1. amorphous In-Ga oxide (In:Ga = 1:5), O atom (neighbours Ga at 1.85 Å (which has 5 O), Ga at 1.87 Å (4 O), In at 2.16 Å (5 O)), defect-free, quenched sample 6, 1 eV broadening, energy scale calibrated to ZnO's measured peak: r²SCAN with half a core hole (remark: such values missed their lab check; a learned potential made the glass) O K-edge absorption onset at a cross section of 0.25 Mb 533.05 eV, intensity-weighted mean energy of the O K-edge absorption (528–548 eV) 539.15 eV, X-ray absorption peak energy Ep (O K edge, 1st of 3 peaks) 535.0 eV, energy of the 2nd of 3 maxima in the oxygen K-edge X-ray absorption spectrum 537.4 eV, oxygen K-edge NEXAFS peak position (3rd peak out of 3) 545.2 eV
2. nitrogen on oxygen's site with extra fluorine near the interface of amorphous SiO2 on amorphous InGaZnO4, model 2, 1.5 angstroms inside the InGaZnO4 (amorphous) from interface 1: HSE (remark: one site in one model; this method missed its lab check) one third of the trace of the 14N hyperfine tensor A, atom with the most spin, charge state -1 32.3 MHz
3. diamond (C), O_C-Mg_C pair, charge -1, spin 1/2, about Cs symmetry, nucleus: Mg with 1 O at 1.75 Å and 10 C at 1.84 to 2.56 Å, part of the defect, 2.55 Å from the atom with the most spin: PBEsol on HSE06 geometries (remark: the isotropic part lacks core polarization) isotropic HFCC of magnesium-25 0.47 MHz, b(²⁵Mg) = (A∥ − a)/2 -0.38 MHz
4. elementary step HCOOH* → CHOH* + O* on CH2CHCH2-covered Ir(211) with 1.8 preadsorbed CH2CHCH2 per nm², 1.09 nm² surface supercell: harmonic transition-state theory on optB88-vdW//rev-vdW-DF2 (remark: the same calculation in rev-vdW-DF2 missed its lab check on clean surfaces' barriers) log10(k1/s⁻¹), forward step, T = 200 °C 5.3, log10(k1/s⁻¹), forward step, T = 300 °C 6.6, log10(k1/s⁻¹), forward step, T = 400 °C 7.5, base-10 logarithm of the per-site reverse rate constant in s⁻¹ at 300 °C and unit coverages 1.8
5. H-covered Si(110) with one adatom bound to each topmost Si, etch step (*Si)(*SiH)2SiH + Cl2(g) → (*SiH)2SiHCl + *SiCl (Cl2 breaking the Si-Si back bond), 1.25 nm² supercell: rev-vdW-DF2//r²SCAN+rVV10 (remark: not checked against measurements) product energy relative to the separated reactants -2.36 eV
6. clean TiN(100) surface with an adsorbed Zn_5 cluster, unreacted with the surface: RPBE (remark: the same calculation in r2SCAN+rVV10 missed its lab check; a larger cell may hold a lower, longer shape) heaped or upright minus flat-lying energy difference 0.04 eV
7. an α-In2Se3-type monolayer of Ga2O3, in a form with sixfold metals and the middle anion centred (AbCaB), on its own relaxed lattice: GGA-PBEsol (remark: not checked against measurements) ΔE_tot w.r.t. the polar polymorph 56.13 meV per 5-atom cell
8. amorphous In-Zn oxide (In:Zn = 1:1), In atom (bonded to 4 O; 3.77 Å from the defect) at an O vacancy holding one H (charge -1; as H on metal; the missing O was bonded to 3 In; nearest metals In at 2.1 Å, In at 2.2 Å, In at 2.3 Å, Zn at 3.1 Å and Zn at 3.2 Å): HSE06 on r²SCAN geometries (remark: such values missed their lab check, which had only other elements; a learned potential made the glass; it may ionize in a larger cell; metals trap two of the electrons, and in HSE06 such forms are almost never as stable as charge +1) ¹¹⁵In nuclear quadrupole coupling constant (C_Q) -338 MHz
9. cleavage of AlHBr2* into AlHBr* + Br* on a D0₂₃ ZrAl3(110) slab terminated by Al: RPBE//rev-vdW-DF2 transition-state energy relative to the adsorbed reactant 0.22 eV, TS energy vs. gas-phase reactant -1.41 eV
10. regular Si-Si bond with an added H atom near the SiO2/relaxed Si0.5Ge0.5(001) interface, 0.7 Å deep in Si0.5Ge0.5, measured from interface 2: HSE (remark: one site in one model; the passivant doesn't stay bonded at the defect; this method missed its lab check) ε(+1/-1) − E_VBM, Si0.5Ge0.5 0.53 eV
11. bare AlN(10-10) slab, etch step CF4(g) → CF2 (on 1 N) + 2 F (each on 1 Al), with the surface's Al-N formed, and Al-N parted (CF4 breaking its C-F bond), 0.93 nm² supercell: r²SCAN+rVV10 (remark: crowded by its periodic images; charges from the smooth valence density) Bader charge on the reacting Al in the TS 2.44 e, Bader charge on the reacting N in the TS -2.31 e, Bader charge on the reacting C in the TS 2.22 e, Bader charge on the reacting F in the TS -0.80 e
12. Ru(0001), with a full layer of H in fcc hollows, intact adsorbed HexSH, coverage 0.99 per nm²: r²SCAN on r²SCAN+rVV10 geometries work function after adsorption 4.63 eV
13. a-In–Ga–Zn–O with cation ratio In:Ga:Zn = 2:3:1, O atom (bonded to 3 In and 1 Zn at 2.01 to 2.26 Å), quenched, defect-free, sample ID 3: r²SCAN (remark: such values missed their lab check; a learned potential made the glass) nuclear quadrupole coupling constant C_Q of ¹⁷O -1.76 MHz, η (EFG) 0.78
14. α-cristobalite SiO2(101) with a single-silanol density of 4.9 × 10^14 cm⁻², etch step (*O)3Si(OH) + HF(g) + HF(g) → (*O)3SiF + HF(g) + H2O(g) (HF replacing OH, with a second HF as the proton's relay), surface unit cell of 1.63 nm²: transition-state theory on r²SCAN+rVV10 (remark: this method missed its lab check on barriers; the products lie above the transition state) log10 of the rate constant (s⁻¹) from the adsorbed state at 25 °C -3.1, log10 of the rate constant (s⁻¹) from the adsorbed state at 250 °C 3.2, log10 of the rate constant (s⁻¹) from the adsorbed state at 600 °C 6.5
15. Ti3AlC(001)/amorphous HfO2/Ti3AlC(001), O atom (bonded to 3 Hf at 2.03 to 2.27 Å and 1 La at 2.28 Å; bonded to the added La; 3.4 Å into the amorphous HfO2 from the electrode's outer plane) at La on Hf's site (2.7 Å into the amorphous HfO2 from the electrode's outer plane) in a stack: r²SCAN ΔSCF (remark: atoms' shifts narrowly missed their lab check; one small model of the interface; the stack's own moments are left out) O 1s CLS vs. the same atom with the defect absent -0.24 eV
16. zinc-blende GaAs in F-43m, vacancy of As next to interstitial H, net spin 1 μB at charge +1 and 0 μB at charge 0: HSE (remark: one charge is never the lowest (negative U); one vibration describes it poorly; such values missed their lab check) effective phonon frequency ħΩ for charge state +1 in the +1/0 configuration coordinate diagram 9 meV, mean number of phonons emitted (Huang–Rhys factor) on relaxing in charge state 0 from the charge +1 geometry 52, effective phonon frequency ħΩ for charge state 0 in the +1/0 configuration coordinate diagram 15 meV, PL band width W(0 K) for electron capture by the +1 state 0.11 eV
17. (0001) surface of β-Si3N4 terminated by Cl (6.0 nm⁻²) and NH (6.0 nm⁻²), etch step (*N)2SiCl2 + HCl(g) → (*N)SiCl3 + *NH (HCl breaking the Si-N back bond; once the site has reacted with 1 HCl; the site also has a dative bond to *NH2), 1.50 nm² supercell: r²SCAN+rVV10 (remark: not checked against measurements; other bonds change too) ΔEr for the best of the sites examined (separated reactants to product) -1.41 eV
18. HfO2(-111) (monoclinic, hydroxylated, 2.3 terminal OH + 2.3 bridging OH + 2.3 H2O per nm²), C atom (in C8H25N4Sn; bonded to 3 H and N; C-N 1.47 Å; one of 2 alike) of reacted Sn(NMe2)4 (turned into C8H25N4Sn (with H from the slab, on Hf and O)), adsorbate coverage of 0.76 per nm²: r²SCAN+rVV10 (remark: other products may be lower) shortest C–H bond length 1.09 Å, longest C–H bond length 1.10 Å, height z (z = 0 at the top heavy atom of the adsorbate-free surface) 1.5 Å
19. an extra Mg atom in amorphous silicon oxycarbide with 9% C and no H, charge +2, Fermi level at mid-gap, mean over cells' lowest sites: HSE06 on r²SCAN geometries (remark: not checked against measurements; the glass is a bond-switching model) incorporation energy relative to an isolated Mg atom -1.74 eV
20. F2 on GaN(0001) with 75% of top Ga sites capped by OH and 25% by H2O, molecular adsorption, coverage 0.95 nm⁻²: rev-vdW-DF2//r²SCAN+rVV10 (remark: not checked against measurements; the slab has an unscreened polarization field; the surface is metastable, as it has a lower form; at best metastable, as a reacted form is lower in r2SCAN+rVV10) adsorption energy, negative when adsorption is favourable -0.40 eV
21. the reaction ScCp2Cl* → ScCp2* + Cl* on Al/Sc-terminated Al3Sc(111) precovered with 6.9 Cl per nm², 2.03 nm² cell: optB88-vdW//rev-vdW-DF2 (remark: the same calculation in rev-vdW-DF2 missed its lab check on clean surfaces' barriers; an adsorbed state may be short-lived; the barrier may be too high, as the path starts above the reactants' lowest state) transition-state energy relative to the adsorbed reactant 0.93 eV
22. zircon (ZrSiO4), N_O defect, charge +2, spin 1/2, about C1 symmetry, nucleus: Zr with 7 O at 2.02 to 2.45 Å and 1 N at 2.21 Å, 2.21 Å from the atom with the most spin: HSE (remark: a lower, rearranged state exists; the isotropic part is numerically unsure by about 3 MHz; the isotropic part lacks core polarization) A(⁹¹Zr) principal value (smallest in magnitude) 5.17 MHz, A(⁹¹Zr) principal value (middle in magnitude) 6.78 MHz, ⁹¹Zr principal hyperfine coupling constant of largest magnitude 7.84 MHz
23. a-In–Ga–Zn–O with cation ratio In:Ga:Zn = 2:1:2, O atom (bonded to 1 In and 3 Zn; 2.96 Å from the defect) at two interstitial H from a split H2 (charge 0; as one H on metal and a hydroxyl; the metals nearest to either H are Zn at 1.6 Å, In at 2.7 Å, In at 2.8 Å, Zn at 2.8 Å and In at 3.1 Å): HSE06 on r²SCAN geometries (remark: such values missed their lab check; a learned potential made the glass; the sign means little, as η is near 1) nuclear quadrupole coupling constant C_Q of ¹⁷O -3.49 MHz
24. ordered Hf0.5Zr0.5O2 in Pc, Au_Hf defect, net spin moment: 1 μB for charge -2, 0 μB for charge -3: r²SCAN (remark: it has rearranged away from the named sites; one vibration describes it poorly; such barriers missed their lab check, and real ones can be far lower) ΔEb for electron capture, q = -2 (classical, from potential energy curves along the configuration coordinate) 0.19 eV, Marcus activation energy for electron capture by the defect in charge state -2 0.03 eV